Relaxed structures from a DFT study of Hf on Ga's site near the interface of amorphous HfO2 on amorphous InGa3Zn2O8

They can include metastable forms and reference structures, such as a clean host or a free molecule. Learned potentials proposed many of the starting structures, and made any amorphous part.

A periodic cell (Ga29Hf41In10O160Zn20, net moment 1 μB), relaxed in r2SCAN:
260
Lattice="11 0 0 0 11 0 0 0 25.96" pbc="T T T"
Ga 0.907 4.768 0.182
O 1.434 1.021 0.451
O 4.247 10.98 0.54
O 4.515 5.72 0.72
O 0.695 8.032 0.653
Hf 1.86 9.716 0.724
Zn 4.604 1.925 0.802
O 3.54 8.426 0.834
O 10.258 5.817 0.935
In 9.518 2.558 1.111
O 7.428 9.984 1.34
Zn 7.119 0.905 1.713
O 1.818 5.522 1.651
O 7.144 5.887 1.708
Zn 6.97 7.939 1.795
In 9.427 9.9 1.942
O 0.399 10.361 1.992
Zn 5.68 4.611 2.105
Ga 4.482 9.902 2.106
O 3.244 2.24 2.201
Ga 0.46 6.793 2.187
Ga 1.557 1.354 2.3
O 6.036 2.58 2.282
O 0.49 2.968 2.355
In 3.436 6.842 2.422
O 8.968 7.823 2.366
O 9.053 1.006 2.551
O 8.767 3.797 2.583
Ga 8.847 5.668 2.571
O 2.756 10.355 2.625
Zn 2.632 3.995 2.667
O 5.108 8.212 2.917
O 5.587 0.081 3.124
O 1.608 7.928 3.076
O 4.24 5.009 3.398
O 10.569 5.811 3.522
Zn 4.618 1.822 3.586
Ga 1.183 9.686 3.704
Zn 7.626 2.808 3.756
Ga 0.142 4.079 3.854
O 1.116 0.784 4.084
O 10.137 9.713 4.16
O 8.126 6.079 4.316
O 1.88 4.282 4.52
In 10.02 0.879 4.555
In 8.979 7.968 4.569
Ga 6.674 10.673 4.552
O 7.034 8.902 4.709
Ga 5.381 7.901 4.754
O 3.381 6.956 4.858
O 7.942 1.029 4.994
O 10.161 3.036 5.021
O 6.504 3.591 5.075
O 3.759 2.04 5.235
Ga 3.429 5.107 5.176
O 1.609 9.392 5.521
Ga 7.155 5.2 5.564
O 5.819 6.44 5.733
In 1.973 1.29 5.972
O 5.854 0.241 6.083
Ga 2.694 8.073 6.131
Zn 5.021 2.981 6.304
O 4.518 8.72 6.358
O 9.746 7.914 6.491
O 10.812 0.397 6.572
Zn 10.97 9.398 6.644
Ga 7.429 1.12 6.844
Ga 10.442 3.419 6.807
O 4.002 4.596 6.87
O 1.104 2.729 7.243
Ga 4.714 10.378 7.198
O 7.904 5.212 7.271
O 10.51 5.167 7.31
O 3.009 0.051 7.389
Zn 5.641 7.248 7.438
O 9.097 2.342 7.602
O 6.308 2.369 7.617
Ga 9.108 6.624 7.638
O 1.994 7.487 7.718
O 8.314 10.773 7.826
Ga 9.937 0.647 8.244
O 7.393 7.666 8.239
Zn 0.914 5.912 8.275
In 7.699 3.643 8.701
O 0.349 9.86 8.656
O 5.771 10.419 8.686
Ga 4.167 4.707 8.816
O 4.532 6.697 8.911
Ga 7.448 9.428 8.89
Ga 2.155 10.372 8.887
Zn 1.742 2.677 8.987
O 3.751 2.889 9.132
Zn 5.452 1.592 9.223
O 10.194 6.921 9.23
Ga 2.839 7.438 9.448
O 3.448 9.229 9.544
O 5.99 4.645 9.602
O 2.36 5.5 9.592
O 1.916 0.808 9.962
Ga 10.708 8.709 10.012
O 9.911 1.04 10.082
O 7.183 2.064 10.103
In 6.322 6.658 10.207
O 8.94 9.351 10.158
O 8.866 4.178 10.47
O 6.425 8.837 10.514
O 1.339 7.877 10.6
O 1.138 3.17 10.747
Ga 9.556 5.892 10.696
Ga 4.868 9.925 10.653
O 4.828 0.749 10.814
Ga 8.298 0.931 11.03
Zn 0.492 0.455 11.174
In 3.279 2.029 11.192
O 8.147 6.871 11.215
Ga 1.846 4.842 11.396
Zn 7.223 3.474 11.564
O 3.543 4.059 11.662
O 10.985 5.344 11.688
Ga 7.953 8.809 11.713
O 5.072 6.706 11.883
O 0.08 9.624 11.87
In 10.272 3.142 11.996
O 7.689 10.684 12.235
O 4.493 9.387 12.363
O 8.341 2.103 12.523
Ga 4.738 5.076 12.518
Ga 1.136 8.069 12.493
O 2.109 6.349 12.81
O 2.795 0.957 12.913
O 10.98 1.309 12.853
O 6.236 4.137 12.98
Zn 5.678 8.096 13.179
O 1.304 3.746 13.33
O 10.588 7.426 13.406
O 7.582 8.261 13.41
Zn 10.349 10.41 13.475
Zn 3.45 10.245 13.613
O 9.72 4.197 13.793
Hf 0.251 5.534 13.858
Hf 7.425 0.812 14.09
Hf 1.578 1.976 14.094
O 2.113 8.634 14.056
O 4.286 5.241 14.364
Zn 8.929 7.466 14.531
O 5.744 2.022 14.697
Hf 3.183 6.929 14.684
O 8.908 10.664 14.761
Hf 5.72 4.013 15.032
O 4.917 7.951 14.962
O 0.49 10.737 15.065
O 8.5 2.133 15.348
O 1.666 5.677 15.347
O 6.117 10.611 15.264
O 3.07 2.473 15.483
O 3.288 10.601 15.51
O 7.317 5.061 15.578
O 10.078 5.956 15.607
O 0.458 2.125 15.785
Hf 9.126 4.098 15.78
Hf 9.95 0.826 16.122
Hf 4.613 0.982 16.098
Hf 1.578 9.451 16.133
O 7.959 7.853 16.164
Hf 6.182 8.851 16.399
O 2.708 7.659 16.584
O 0.002 8.104 16.703
O 5.414 3.925 17.017
O 10.97 4.096 17.021
Hf 1.855 2.974 17.144
Hf 0.699 6.201 17.061
O 5.485 7.172 17.531
O 10.115 10.372 17.534
O 5.972 1.192 17.597
O 8.452 4.255 17.696
Hf 9.151 8.478 17.737
Hf 6.867 5.624 17.776
O 3.509 1.847 17.874
O 9.528 1.809 17.913
O 4.952 9.698 17.902
O 7.5 9.682 17.882
O 2.161 10.092 17.878
O 2.203 4.81 17.998
Hf 3.701 8.062 18.4
O 1.056 1.788 18.582
O 8.254 6.825 18.675
Hf 5.305 2.83 18.776
Hf 10.076 3.618 18.87
O 10.772 5.73 18.881
O 1.668 7.48 18.954
Hf 6.415 10.912 19.184
Hf 10.082 0.402 19.284
Hf 2.669 0.486 19.305
O 6.062 4.776 19.386
O 10.158 8.393 19.533
O 3.855 6.466 19.68
O 6.932 2.085 19.793
Hf 1.806 5.593 19.9
O 4.641 0.91 19.97
O 3.256 9.379 20.064
O 8.355 10.783 20.106
O 8.854 4.487 20.216
O 0.801 10.749 20.16
O 0.729 3.888 20.325
O 4.178 3.416 20.381
Hf 9.495 6.441 20.417
O 9.848 2.067 20.521
Hf 0.998 8.732 20.478
O 6.155 9.668 20.884
O 2.361 1.585 21.147
Hf 4.787 5.284 21.133
O 0.434 6.755 21.243
Hf 7.697 3.184 21.291
O 8.106 7.615 21.317
Hf 0.573 2.314 21.565
O 2.676 5.544 21.727
Hf 4.393 8.951 21.8
Hf 8.098 9.569 21.769
Hf 4.253 1.971 21.926
O 6.689 4.833 21.946
O 10.262 9.491 21.864
O 5.353 7.108 21.994
O 2.304 8.377 22.135
O 9.196 5.587 22.447
O 4.243 10.895 22.412
O 6.268 2.086 22.488
O 4.295 3.934 22.846
Hf 7.292 6.585 22.928
O 8.702 2.799 23.027
Hf 1.64 6.706 23.048
O 0.509 3.471 23.16
O 0.41 0.918 23.302
O 7.258 8.625 23.468
O 8.65 10.728 23.452
Hf 10.625 10.103 23.679
O 3.253 1.687 23.943
Hf 9.713 4.359 23.939
O 0.218 8.118 23.853
O 4.384 8.857 23.938
O 3.16 6.315 24.342
Hf 7.146 2.135 24.393
Hf 3.977 10.788 24.412
O 5.854 5.869 24.456
O 6.085 0.265 24.603
O 0.355 5.723 24.555
Hf 1.404 2.068 24.708
Hf 4.187 4.463 24.715
O 8.556 6.395 24.692
O 1.988 10.15 24.744
Hf 7.477 9.89 25.109
O 8.188 3.783 25.288
Hf 4.662 7.41 25.334
O 5.487 2.987 25.374
Hf 10.21 7.359 25.395
O 2.398 3.78 25.454
O 9.533 9.36 25.5
O 10.812 3.26 25.605
Zn 7.248 5.405 25.819
O 8.175 1.169 25.901
O 6.378 8.26 25.894

A periodic cell (Ga29Hf41In10O160Zn20, charge +1), relaxed in r2SCAN:
260
Lattice="11 0 0 0 11 0 0 0 25.96" pbc="T T T"
O 6.227 8.242 0.013
O 10.79 10.639 0.049
Ga 0.895 4.638 0.222
Hf 1.643 9.95 0.517
O 4.271 0.003 0.567
O 1.669 1.089 0.675
O 4.49 5.702 0.734
Zn 4.643 1.923 0.836
O 3.37 8.45 0.755
In 9.432 2.496 1.016
O 10.254 5.748 0.986
O 0.3 8.298 1.049
O 7.441 9.963 1.373
O 1.813 5.596 1.571
In 9.553 9.806 1.61
Zn 7.13 0.829 1.711
O 7.131 5.798 1.687
Zn 6.931 7.931 1.814
Ga 4.296 9.853 2.04
Zn 5.665 4.581 2.113
Ga 0.474 6.786 2.235
O 3.412 2.374 2.309
In 3.461 6.835 2.321
O 8.852 7.781 2.344
O 9.293 0.881 2.427
Ga 1.72 1.59 2.423
O 6.148 2.485 2.353
O 0.676 3.177 2.353
Ga 8.837 5.62 2.534
O 2.441 10.276 2.5
O 8.867 3.729 2.595
Zn 2.64 4.121 2.689
O 5.027 8.22 2.907
O 1.719 7.721 3.234
O 5.391 10.979 3.175
O 4.278 5.062 3.432
O 10.543 5.865 3.561
Zn 4.706 1.813 3.677
Zn 7.666 2.824 3.764
Ga 1.315 9.443 3.775
O 10.415 9.645 3.757
Ga 0.159 4.143 3.885
O 1.162 0.875 4.052
O 8.125 6.029 4.29
In 10.076 0.828 4.424
In 9.024 7.933 4.447
Ga 6.64 10.614 4.478
O 1.895 4.384 4.571
O 7.052 8.858 4.642
Ga 5.366 7.859 4.743
O 7.982 0.952 4.875
O 10.214 3.013 4.996
O 3.483 6.995 4.973
O 6.533 3.552 5.106
Ga 3.46 5.151 5.206
O 3.757 2.02 5.289
Ga 7.178 5.179 5.565
O 1.696 9.404 5.58
O 5.881 6.443 5.758
O 5.901 0.251 6.029
In 1.967 1.243 5.982
Ga 2.792 8.093 6.237
Zn 5.016 2.978 6.349
O 9.781 7.92 6.375
O 4.598 8.754 6.396
O 10.793 0.316 6.466
Zn 0.036 9.341 6.705
Ga 7.474 1.122 6.76
Ga 10.464 3.416 6.779
O 4.027 4.603 6.886
Ga 4.77 10.429 7.187
O 1.054 2.61 7.287
O 7.972 5.199 7.254
O 10.575 5.166 7.273
O 3.045 0.047 7.404
Zn 5.696 7.266 7.45
O 9.102 2.325 7.529
O 6.347 2.343 7.596
Ga 9.14 6.648 7.584
O 1.994 7.528 7.766
O 8.341 10.764 7.757
Ga 9.955 0.645 8.175
O 7.461 7.688 8.189
Zn 0.931 5.915 8.308
O 0.391 9.88 8.643
In 7.721 3.633 8.682
O 5.818 10.454 8.671
Ga 4.188 4.72 8.826
O 4.552 6.715 8.903
Ga 7.479 9.444 8.86
Ga 2.206 10.379 8.918
Zn 1.777 2.685 9
O 3.777 2.897 9.127
Zn 5.49 1.591 9.218
O 10.219 6.941 9.179
Ga 2.865 7.443 9.487
O 6.015 4.662 9.56
O 2.384 5.512 9.602
O 3.484 9.231 9.577
O 1.948 0.817 9.975
O 9.928 1.032 10.013
Ga 10.729 8.739 10.018
O 7.207 2.08 10.091
O 8.958 9.365 10.128
In 6.331 6.658 10.218
O 8.883 4.192 10.429
O 6.443 8.837 10.477
O 1.347 7.888 10.603
O 1.141 3.186 10.737
Ga 9.575 5.903 10.656
Ga 4.903 9.933 10.682
O 4.848 0.757 10.804
Ga 8.334 0.944 11.007
Zn 0.492 0.482 11.152
In 3.307 2.033 11.214
O 8.171 6.888 11.17
Ga 1.85 4.839 11.426
Zn 7.249 3.482 11.566
O 3.558 4.067 11.651
O 10.985 5.366 11.675
Ga 7.965 8.822 11.692
O 0.081 9.638 11.849
O 5.068 6.723 11.874
In 10.285 3.167 12.009
O 7.702 10.695 12.2
O 4.542 9.418 12.392
O 8.372 2.112 12.496
Ga 4.738 5.094 12.524
Ga 1.136 8.076 12.502
O 10.985 1.315 12.827
O 2.109 6.354 12.812
O 2.802 0.963 12.925
O 6.239 4.15 12.96
Zn 5.693 8.095 13.205
O 1.293 3.755 13.311
O 10.588 7.446 13.408
O 7.598 8.254 13.38
Zn 10.356 10.427 13.468
Zn 3.459 10.244 13.636
O 9.709 4.217 13.787
Hf 0.237 5.553 13.864
Hf 7.409 0.807 14.086
Hf 1.569 1.98 14.1
O 2.116 8.641 14.055
O 4.283 5.252 14.36
Zn 8.919 7.479 14.55
O 5.727 2.025 14.676
Hf 3.172 6.935 14.706
O 8.906 10.672 14.743
Hf 5.718 4.015 15.027
O 4.905 7.959 14.97
O 0.492 10.762 15.06
O 8.474 2.137 15.331
O 6.114 10.615 15.264
O 1.647 5.682 15.355
O 3.041 2.481 15.485
O 3.281 10.6 15.53
O 7.305 5.069 15.571
O 10.059 5.968 15.604
O 0.421 2.154 15.772
Hf 9.114 4.101 15.786
Hf 9.93 0.837 16.121
Hf 4.597 0.998 16.098
O 7.936 7.878 16.171
Hf 1.552 9.461 16.151
Hf 6.152 8.861 16.434
O 2.676 7.667 16.603
O 10.978 8.11 16.72
O 5.389 3.907 16.998
O 10.947 4.112 17.029
Hf 0.677 6.206 17.077
Hf 1.827 2.983 17.154
O 5.455 7.175 17.535
O 10.094 10.381 17.532
O 5.94 1.185 17.6
O 8.429 4.264 17.686
Hf 6.843 5.632 17.778
Hf 9.126 8.485 17.757
O 3.474 1.846 17.874
O 9.495 1.823 17.903
O 4.926 9.695 17.935
O 7.481 9.696 17.905
O 2.126 10.1 17.892
O 2.17 4.819 18.017
Hf 3.653 8.076 18.431
O 1.02 1.793 18.584
O 8.223 6.831 18.679
Hf 5.274 2.828 18.768
Hf 10.052 3.626 18.88
O 10.744 5.741 18.899
O 1.622 7.502 19.009
Hf 6.385 10.907 19.212
Hf 10.03 0.416 19.285
Hf 2.629 0.49 19.32
O 6.024 4.775 19.371
O 10.1 8.408 19.577
O 3.821 6.476 19.684
O 6.901 2.077 19.792
Hf 1.762 5.599 19.928
O 4.606 0.924 19.964
O 3.215 9.403 20.091
O 8.8 4.492 20.193
O 0.723 10.76 20.201
O 8.337 10.773 20.159
O 4.125 3.429 20.358
O 0.685 3.887 20.352
Hf 9.456 6.432 20.433
O 9.797 2.084 20.517
Hf 0.92 8.747 20.555
O 6.123 9.643 20.876
Hf 4.755 5.29 21.122
O 2.325 1.574 21.16
Hf 7.684 3.169 21.281
O 0.379 6.754 21.299
O 8.058 7.578 21.345
Hf 0.53 2.282 21.589
O 2.644 5.564 21.743
Hf 4.364 8.951 21.802
Hf 8.087 9.536 21.806
Hf 4.225 1.999 21.895
O 6.663 4.826 21.931
O 5.292 7.091 22.016
O 10.213 9.367 22.031
O 2.269 8.369 22.162
O 9.188 5.53 22.436
O 4.245 10.913 22.383
O 6.237 2.101 22.481
O 4.282 3.955 22.819
Hf 7.244 6.545 22.936
O 8.684 2.766 23.021
Hf 1.6 6.711 23.076
O 0.527 3.419 23.19
O 0.293 0.895 23.304
O 7.102 8.59 23.447
O 8.533 10.716 23.51
O 3.284 1.766 23.926
Hf 9.726 4.315 23.919
Hf 10.485 10.123 23.887
O 4.312 8.891 23.956
O 0.41 8.207 24.184
Hf 7.144 2.116 24.372
O 3.104 6.247 24.36
Hf 4.059 10.87 24.366
O 5.805 5.852 24.467
O 6.057 0.312 24.582
O 0.33 5.666 24.584
Hf 1.405 1.887 24.743
Hf 4.131 4.396 24.698
O 8.558 6.296 24.673
O 2.058 10.496 24.654
Hf 7.314 9.791 25.106
O 8.221 3.732 25.313
Hf 4.556 7.395 25.298
O 5.502 3.004 25.412
O 9.132 8.948 25.362
O 2.378 3.684 25.489
Hf 10.178 7.242 25.464
O 10.832 3.133 25.615
Zn 7.2 5.343 25.786
O 8.083 1.154 25.927

A periodic cell (Ga29Hf41In10O160Zn20, charge +1), relaxed in r2SCAN:
260
Lattice="11 0 0 0 11 0 0 0 25.96" pbc="T T T"
O 6.25 8.374 0.003
Ga 0.888 4.827 0.138
Hf 1.745 9.306 0.284
O 0.575 1.364 0.435
O 4.525 5.696 0.684
O 4.3 10.9 0.668
O 3.401 8.315 0.779
O 10.282 5.844 0.911
Zn 4.81 1.843 1.016
In 9.782 2.461 1.105
O 0.142 8.234 1.076
O 7.681 9.969 1.269
O 1.812 5.549 1.606
Zn 7.341 0.865 1.687
O 7.158 5.788 1.695
Zn 7.002 7.901 1.769
In 9.697 9.741 1.885
O 1.202 10.386 1.898
Zn 5.696 4.515 2.04
Ga 1.425 1.294 2.147
O 6.261 2.592 2.135
Ga 4.573 9.789 2.141
O 3.191 2.008 2.177
Ga 0.507 6.763 2.301
O 0.64 3.057 2.407
In 3.498 6.713 2.393
O 8.85 7.722 2.413
O 9.359 0.833 2.468
O 8.936 3.726 2.581
Ga 8.845 5.62 2.583
Zn 2.622 3.823 2.715
O 5.208 8.066 2.827
O 5.804 0.069 2.987
O 1.785 7.864 3.049
O 4.237 4.883 3.352
O 3.415 10.134 3.538
Zn 7.574 2.858 3.639
O 10.575 5.811 3.56
Zn 4.065 1.006 3.737
Ga 1.566 9.648 3.706
Ga 0.148 4.076 3.903
O 10.287 9.592 3.961
O 1.182 0.717 4.058
O 8.179 5.986 4.354
In 10.088 0.758 4.504
In 8.984 7.93 4.542
Ga 6.736 10.644 4.495
O 1.889 4.329 4.553
Ga 5.38 7.86 4.718
O 7.034 8.869 4.715
O 8.025 0.951 4.947
O 3.477 6.907 4.862
O 10.253 2.94 5.036
O 6.579 3.517 5.099
Ga 3.478 5.053 5.163
O 3.644 1.994 5.265
Ga 7.172 5.146 5.586
O 1.596 9.267 5.558
O 5.869 6.415 5.717
O 5.841 0.259 5.979
In 1.885 1.227 6.03
Ga 2.749 8.008 6.14
Zn 5.042 2.871 6.195
O 4.556 8.678 6.361
O 10.814 0.302 6.545
O 9.713 7.892 6.476
Zn 0.015 9.291 6.683
Ga 7.455 1.107 6.778
Ga 10.428 3.382 6.811
O 4.073 4.52 6.84
Ga 4.732 10.369 7.12
O 1.04 2.638 7.322
O 10.514 5.133 7.295
O 7.909 5.172 7.299
Zn 5.649 7.217 7.418
O 3.011 10.987 7.385
O 6.304 2.315 7.585
O 9.077 2.29 7.569
Ga 9.1 6.597 7.635
O 2.015 7.421 7.715
O 8.308 10.736 7.777
Ga 9.928 0.598 8.211
O 7.392 7.633 8.238
Zn 0.909 5.866 8.287
O 5.773 10.397 8.615
In 7.685 3.588 8.692
O 0.375 9.819 8.657
Ga 4.201 4.652 8.785
O 4.535 6.638 8.886
Ga 7.437 9.409 8.86
Ga 2.187 10.325 8.906
Zn 1.759 2.653 9.027
O 3.76 2.854 9.143
Zn 5.459 1.516 9.185
O 10.192 6.891 9.215
Ga 2.841 7.377 9.452
O 6.001 4.606 9.607
O 2.354 5.455 9.6
O 3.457 9.165 9.571
O 1.942 0.767 9.974
O 9.909 0.998 10.041
Ga 10.708 8.687 10.018
O 7.172 2.028 10.091
O 8.935 9.325 10.133
In 6.319 6.633 10.191
O 8.863 4.151 10.45
O 6.416 8.826 10.49
O 1.329 7.839 10.6
Ga 9.55 5.866 10.687
Ga 4.854 9.876 10.683
O 4.831 0.698 10.79
O 1.128 3.134 10.77
Ga 8.307 0.914 11.014
Zn 0.486 0.45 11.154
In 3.308 1.994 11.209
O 8.142 6.853 11.194
Ga 1.839 4.802 11.416
Zn 7.205 3.458 11.544
O 3.54 4.025 11.684
O 10.972 5.322 11.694
Ga 7.945 8.794 11.695
O 5.064 6.694 11.864
O 0.08 9.607 11.859
In 10.258 3.141 12.017
O 7.692 10.669 12.217
O 4.498 9.367 12.398
O 8.339 2.095 12.502
Ga 4.729 5.069 12.518
Ga 1.132 8.048 12.496
O 10.97 1.293 12.833
O 2.105 6.333 12.822
O 2.808 0.945 12.937
O 6.242 4.143 12.97
Zn 5.68 8.059 13.193
O 1.289 3.733 13.335
O 10.581 7.413 13.409
O 7.583 8.24 13.393
Zn 10.357 10.4 13.468
Zn 3.442 10.224 13.643
O 9.709 4.192 13.817
Hf 0.244 5.526 13.871
Hf 7.408 0.807 14.077
Hf 1.555 1.953 14.097
O 2.096 8.624 14.071
O 4.296 5.247 14.368
Zn 8.915 7.451 14.536
O 5.72 2.03 14.689
Hf 3.174 6.927 14.706
O 8.907 10.67 14.736
Hf 5.742 4.023 15.027
O 4.914 7.948 14.977
O 0.514 10.78 15.057
O 8.461 2.136 15.332
O 6.107 10.618 15.262
O 1.66 5.675 15.365
O 3.027 2.451 15.5
O 3.285 10.581 15.545
O 7.334 5.065 15.595
O 10.072 5.953 15.621
O 0.403 2.184 15.769
Hf 9.134 4.082 15.808
Hf 9.933 0.844 16.097
Hf 4.596 0.993 16.096
O 7.946 7.872 16.169
Hf 1.558 9.463 16.159
Hf 6.165 8.868 16.412
O 2.696 7.673 16.608
O 10.987 8.109 16.719
O 5.403 3.955 17.015
O 10.963 4.121 17.059
Hf 0.684 6.207 17.074
Hf 1.828 2.983 17.152
O 10.121 10.386 17.502
O 5.951 1.219 17.59
O 5.478 7.2 17.555
O 8.444 4.282 17.73
Hf 9.135 8.496 17.741
Hf 6.86 5.645 17.782
O 9.521 1.846 17.87
O 3.49 1.865 17.887
O 4.941 9.728 17.924
O 7.498 9.716 17.885
O 2.133 10.075 17.926
O 2.19 4.821 18.012
Hf 3.69 8.09 18.426
O 1.045 1.767 18.587
O 8.252 6.851 18.686
Hf 5.278 2.857 18.77
Hf 10.057 3.661 18.896
O 10.766 5.772 18.919
O 1.661 7.512 18.998
Hf 10.068 0.434 19.24
Hf 6.404 10.948 19.182
Hf 2.676 0.497 19.319
O 6.084 4.777 19.4
O 10.129 8.451 19.568
O 3.847 6.472 19.671
O 6.922 2.102 19.769
Hf 1.798 5.615 19.911
O 4.638 0.947 19.971
O 3.255 9.422 20.114
O 8.369 10.796 20.13
O 0.731 10.79 20.242
O 0.745 3.899 20.325
O 8.883 4.546 20.292
O 9.846 2.102 20.444
O 4.161 3.47 20.387
Hf 9.474 6.514 20.457
Hf 0.97 8.764 20.501
O 6.117 9.723 20.886
O 2.387 1.572 21.145
Hf 4.782 5.336 21.148
Hf 7.639 3.236 21.253
O 0.424 6.785 21.29
O 8.011 7.654 21.305
Hf 0.58 2.27 21.496
O 2.678 5.611 21.748
Hf 8.023 9.592 21.769
Hf 4.249 2.052 21.946
O 6.681 4.914 21.94
Hf 4.356 9.053 21.871
O 5.251 7.182 22.06
O 10.274 9.246 22.061
O 2.252 8.469 22.173
O 6.262 2.155 22.494
O 9.159 5.757 22.536
O 4.309 10.984 22.495
O 4.309 4.012 22.845
O 8.763 2.767 22.886
Hf 7.239 6.652 22.96
O 0.584 3.435 23.11
Hf 1.692 6.762 23.054
O 0.335 0.943 23.21
O 7.058 8.723 23.434
O 8.613 10.76 23.418
Hf 10.572 10.182 23.708
Hf 9.761 4.3 23.774
O 3.298 1.836 23.954
O 4.152 8.984 24.065
Hf 7.182 2.23 24.389
O 0.288 5.871 24.438
O 5.824 5.908 24.446
O 3.122 6.286 24.376
O 0.746 8.442 24.502
Hf 4.086 10.987 24.509
O 6.14 0.341 24.711
Hf 1.343 2.047 24.674
Hf 4.155 4.395 24.757
O 8.403 6.799 24.782
O 8.078 4.011 24.93
O 2.015 10.792 24.96
Hf 7.483 9.878 25.116
Hf 4.652 7.407 25.269
O 5.479 2.976 25.414
Hf 10.172 7.328 25.435
O 9.538 9.402 25.396
O 10.706 3.499 25.481
O 2.334 3.768 25.467
Zn 7.253 5.493 25.791
O 8.273 1.379 25.886
